{"formula": "β-InSe", "case": "Sb_{Se} center, 1 in 16", "xc": "PBE+D3(BJ)", "lattice constant a [Å]": 4.073, "lattice constant c [Å]": 16.69, "mean distance from the doped site to its 3 nearest neighbours [Å]": 2.766, "change in volume per atom [%]": 1.025}
{"formula": "monoclinic TiCrS4", "sg": "P2/m", "case": "isolated sheet, 1 layer", "xc": "r2SCAN", "density of states within about 0.2 eV of the Fermi level [states/eV per atom]": 0.290, "spin polarisation near the Fermi level [%]": 68.19, "largest spin moment on one atom [μB]": 2.572}
{"formula": "trigonal PbGeCTe", "sg": "P3m1", "case": "isolated sheet, 1 layer", "xc": "rev-vdW-DF2", "formation energy [eV per atom]": 0.42}
{"formula": "orthorhombic Pt2Co5Ni", "sg": "Immm", "xc": "MACE-MPA-0 (machine-learned potential)", "bulk modulus [GPa]": 220}
{"formula": "orthorhombic ZrTiAl2Sb2", "sg": "F222", "xc": "SevenNet-l3i5 (machine-learned potential)", "shear modulus (Hill average) [GPa]": 40.52, "Young's modulus (Hill average) [GPa]": 108.9, "Poisson's ratio (Hill average)": 0.344}
{"formula": "TiMo2Si6", "sg": "C222", "case": "(001) surface, 19.4 Å film", "xc": "PBEsol", "density of states within about 0.2 eV of the Fermi level [states/eV per atom]": 0.444}
{"formula": "HfSi2", "case": "(110) film, about 11 Å thick", "xc": "PBEsol", "density of states within about 0.2 eV of the Fermi level [states/eV per atom]": 0.371}
{"formula": "orthorhombic In2AlP2Sb(010) surface", "sg": "Imm2", "case": "6.4 Å film", "xc": "HSE06", "ionization energy [eV]": 4.96}
{"formula": "cubic ordered Ta0.5Nb0.5Co2", "sg": "F-43m", "case": "Ni_{Co} center, 1 in 16", "xc": "PBEsol", "density of states within about 0.4 eV of the Fermi level [states/eV per atom]": 1.439, "spin polarisation near the Fermi level [%]": -1.07, "largest spin moment on one atom [μB]": 0.043}
{"formula": "AlN", "case": "(0001) film, about 15 Å thick, with In for the outermost Al", "xc": "r2SCAN+D3(BJ)", "ionization energy [eV]": 2.57}
{"formula": "β-Ge3N4", "case": "Si_{Ge} center, 1 in 12", "xc": "PET-OMat-S (machine-learned potential)", "substitution energy [eV]": -2.39}
{"formula": "monoclinic HfNbZr4Ti2Si8", "sg": "Pm", "xc": "PET-OMAD-S (machine-learned potential)", "formation energy [eV per atom]": -0.92}
{"formula": "rhombohedral ordered Cd0.5Zn0.5Te", "sg": "R3m", "xc": "bond-order (force field)", "volume [Å³ per atom]": 30.7}
{"formula": "SiS2", "case": "(110)-oriented film, about 14 Å thick, with O for the outermost S", "xc": "HSE06", "calculated smallest direct gap [eV]": 4.338}
{"formula": "trigonal AgAl(10-10) surface", "sg": "P-3m1", "case": "10.3 Å film", "xc": "PBE", "surface energy [J/m²]": 0.73}
{"formula": "tetragonal ordered Zr0.5Ti0.5N(110) surface", "sg": "P4/mmm", "case": "4.4 Å film", "xc": "MACE-MPA-0 (machine-learned potential)", "surface energy [J/m²]": 1.38}